- In1 Sn1 [P4/mmm]: DFT (LDA) (remark: doubtful) average electron speed at the Fermi level 12.23 10⁵ m/s
- Ba2 Na1 Sr1 [Cmmm], with the lattice vectors of Ba2SrCa: OFR2 (remark: doubtful) average electron speed at the Fermi level 2.586 10⁵ m/s
- Ni1 Ru1 Sc2 [P4/mmm]: WC (remark: doubtful) average electron speed at the Fermi level 3.810 10⁵ m/s
- Ga1 Si2 Y1 [P4/mmm], with the lattice vectors of YGaAl2: r2SCAN+rVV10 (remark: doubtful) average electron speed at the Fermi level 7.550 10⁵ m/s
- Ni2 Pd1 Zn1 [P4/mmm]: r2SCAN+rVV10 (remark: doubtful) average electron speed at the Fermi level 3.660 10⁵ m/s